Calculated properties

crystal	symmetry	case	theory	remark	substitutional energy [eV]
rhombohedral VCo2Si3	R3m	Mn_Co center (next to 5 Si and 3 V), 1/8 substitution	DFT-r2SCAN	-	1.61
monoclinic CuIrS2	P21/m	Pt_Ir center, 1/8 substitution	DFT-r2SCAN	-	0.79
rhombohedral Hf2CSn	R-3m	vanadium replacing hafnium, 1/14 substitution	DFT-PBEsol	-	1.18
orthorhombic Hg3SeTe2	Imm2	Au_Hg center (next to 2 Se and 2 Te), 1/15 substitution	DFT (LDA)	doubtful: it includes the strain energy of another functional's geometry	0.70
YSc6InN8	C2/m	Si substituting for N (next to 4 Sc and 2 Y), 1 in 16	DFT-r2SCAN	-	7.57
triclinic Pt5S4Se3Te3	P1	As_S center (site 4 of 4), 1/8 substitution	r²SCAN+D3(BJ)	-	0.32
tetragonal Mg2Ga9Al	P4/mmm	Zn_Ga center (site 1 of 4), 1/18 substitution	GAM	-	0.29
rhombohedral Mg2PbMnO6	R3	Li_Mg center (site 1 of 2), 1/8 substitution	DFT-PBEsol	-	2.97
monoclinic TiSe2	C2/m	In_Ti center, 1/12 substitution	optPBE-vdW	doubtful: it includes the strain energy of another functional's geometry	3.02
rhombohedral Sc3HfPd4	R-3m	Zr_Hf center, 1/4 substitution	DFT-r2SCAN	-	0.09
cubic MgCeNi4	F-43m	Fe_Ni center, 1/32 substitution	SevenNet-l3i5 (machine-learned potential)	-	0.54
Hf2TaRu	P4/mmm	Zr substituting for Hf, 1 in 16	mBEEF	doubtful: it includes the strain energy of another functional's geometry	0.16
tetragonal VMo7	P4/mmm	Ta_V center, 1/4 substitution	SevenNet-l3i5 (machine-learned potential)	-	-0.62
thortveitite-type Sc2Ge2O7	-	Sn_Sc center, 1/6 substitution	DFT-HSE06	-	7.08
CsCl-type RhIn	Pm-3m	Nb_Rh center, 1/16 substitution	DFT-PBEsol	-	1.71
tetragonal Ga4SnSb2Se	I-42m	As_Sb center, 1/10 substitution	r²SCAN+D3(BJ)+SOC	doubtful: it includes the strain energy of another functional's geometry	-0.41